| Compound | Space group | System | Method | Remark | Result |
|---|---|---|---|---|---|
| CHC(O)CHC(O)O* + O* → CC(O)CHC(O)O* + OH* step on the (111) surface of Pt | - | - | optB88-vdW//rev-vdW-DF2 | not checked against measurements | surface reaction energy ΔE, each adsorbate in its own cell 0.14 eV |
| wurtzite AlN | P63mc | Ca on Al's site next to interstitial H, charge -1, spin 1/2, about Cs symmetry, nucleus: Al with 4 N at 1.82 to 1.91 Å, 3.91 Å from the atom with the most spin, mean of 2 alike | HSE06 hybrid DFT | this charge is never the stable one; the isotropic part lacks core polarization | a<sub>iso</sub>(²⁷Al) 37.6 MHz; b(²⁷Al) = (A<sub>∥</sub> − A<sub>iso</sub>)/2 3.91 MHz |